Calculated properties

Nb₂Ta₂AlLiO₁₂ (201) (No. 12); RPBE; RPBE adsorption energy of H 0.64 eV
SmCa₂NaS₄ (No. 65); DFT (r2SCAN) (remark: 4f moments left out); magnetic moment per atom 0.00 Bohr magnetons per atom
ThRu2B2 (Fddd), (011) surface; DFT (r2SCAN); surface energy σ 2.23 J/m2
MnFe2Co3 (P4/mmm); DFT (r2SCAN); average volume per atom 11.5 Å^3/atom
Mg2Ir (I4/mmm); DFT (r2SCAN); mass per unit volume 8.07 g/cm3; E_hull (compound itself excluded from the hull) 16 meV/atom; cohesive energy of the solid 3.87 eV atom⁻¹; electronic density of states at the Fermi level N(E_F) 0.29 per eV per atom
SrZr2N3 (P-3m1); DFT (r2SCAN); surface energy of the most stable facet and termination 1.23 J/m2; work function ϕ of the energetically favoured termination of the easiest-to-form crystal face 3.20 eV
Ba2SrAs2S6 (Cc); DFT (r2SCAN); splitting between the lowest and next conduction bands at the conduction band minimum 0.28 eV; closest approach in energy of the top valence band to the next lower band around the VBM 0.00 eV; effective hole mass m_h* along the direction of smallest mass 2.18 m_e; highest hole effective mass in any crystal direction 8.83 m_e; energy separation between the VBM and the opposite-spin valence band edge 0.00 eV; vertical energy spacing from the valence band edge to the next band below 0.15 eV
In₈Mg (No. 71); r²SCAN+rVV10; average volume per atom 24.9 Å^3/atom
MnNiF₈ (No. 59); r²SCAN+rVV10; average volume per atom 10.8 Å^3/atom
D022 TaPd3 (I4/mmm); DFT (r2SCAN); mass per unit volume 13.68 g/cm3; E_hull (compound itself excluded from the hull) -53 meV/atom; cohesive energy of the solid 5.55 eV atom⁻¹; electronic density of states at the Fermi level N(E_F) 0.33 per eV per atom
Nd4O5Se (P-3m1); DFT (r2SCAN); mass per unit volume 7.01 g/cm3; E_hull (compound itself excluded from the hull) 13 meV/atom
thiospinel Rh₂CuS₄ (111); DFT (r2SCAN); surface energy σ 0.97 J/m2
Ba7Ca16GeBr48 (P31m); r²SCAN0; ΔE_f -2.37 eV atom⁻¹
Ga₃Fe₂ (No. 164); DFT (r2SCAN) (remark: the magnetic order is undecided); magnetic moment per atom 0.00 Bohr magnetons per atom
PaHfMoRe3 (P63mc); DFT (r2SCAN); ΔE_f -0.14 eV atom⁻¹
Al₂Zn₃Ba (No. 5); DFT (r2SCAN); average volume per atom 20.5 Å^3/atom